compound & system & theory & remark & result \\
\hline
bixbyite indium(III) oxide & oxygen-site selenium, net spin 1 μB at charge +3 and 0 μB at charge +2, in a metastable form at charge +2 & r2SCAN + one-dimensional multiphonon theory with HSE06 coupling & it has rearranged away from the named sites; one charge is never the lowest (negative U); other routes probably dominate; such values missed their lab check badly, and real capture can be far faster & direct multiphonon capture cross-section at 300 K (electron capture at charge +3) 9.7e-15 cm² \\
RP-phase Sr$_5$Ti$_4$O$_{13}$ co-doped with 1 La at the Sr site and 1 Al at the Ti site per 2 f.u. & lowest arrangement found, stress-free, space group C2, the ideal Ruddlesden-Popper cell's axes a ≤ b & PBEsol on r2SCAN+rVV10 geometries & not checked against measurements & mean Born effective charge of Sr along a 2.47 e; mean Born effective charge of Sr along b 2.49 e; mean Born effective charge of Sr along c 2.70 e; mean Born effective charge of La along a 4.38 e; mean Born effective charge of La along b 4.12 e; mean Born effective charge of La along c 4.03 e \\